Simulation summary

clean GaN(10-10), with one Mg atom in the nearest like top site that isn't bonded to the site, reaction Ga(CH3)3(g) → Ga(CH3)2* + CH3* (dissociative adsorption; Ga(CH3)2 goes to the N atom and CH3 to the Ga atom) at two bonded surface atoms (bare Ga and bare N), 1.32 nm² cell / r2SCAN+rVV10 / Ga-N internuclear distance across the new bond in the optimized product structure: 1.90 Å / C-Ga internuclear distance across the new bond in the optimized product structure: 1.98 Å
GaN(10-10), with one NH2 on each top Ga and one H on each top N, reaction N-GaCl2* + NH3 → N-GaCl(NH2)* + HCl (co-reactant's ligand exchange; following N-H* + GaCl3 → N-GaCl2* + HCl; the grafted Ga is bonded to one N and one NH2 of the surface), 0.99 nm² cell / r2SCAN+rVV10 / post-reaction bond distance R(Ga-N) of the newly formed bond: 1.89 Å
H-passivated AlN(0001), except at the reaction site, reaction Ga(C2H5)3(g) + NH2* → NH(Ga(C2H5)2)* + C2H6(g) (exchange with a surface group; the two bonds swap partners) at a surface Al atom, H on three top atoms in four, a neighbouring Al bears H, 1.00 nm² cell / r2SCAN+rVV10 (remark: the surface rearranged as it relaxed) / Ga-N internuclear distance across the new bond in the optimized product structure: 1.88 Å